| crystal | space group | functional | remark | alloy formation enthalpy from the C2/m parent compounds K4AgAuSb2 and K4AgAuBi2 [meV/atom] |
|---|---|---|---|---|
| K4AgAuBiSb | Cm | r2SCAN | doubtful: it includes the strain energy of another functional's geometry | 0.802 |